Computed values

Formula	System	Method	Remark	Negative-ion vertical detachment energy [eV]
gaseous WCl(OH)	name: chloro(hydroxo)tungsten	CCSD(T)//ωB97X-D3(BJ)	not checked against measurements	1.67